r2SCAN run on orthorhombic In2RuO6 (P2_12_12_1) finished: average volume per atom = 12.2 Å^3/atom
r2SCAN run on Ba3WInP4 (P-1) finished: average volume per atom = 29.0 Å^3/atom
r2SCAN run on monoclinic Sr4ZnO5 (P2_1) finished: average volume per atom = 16.2 Å^3/atom
r²SCAN+rVV10 run on tetragonal MoSe (I4/mmm) finished: average volume per atom = 20.3 Å^3/atom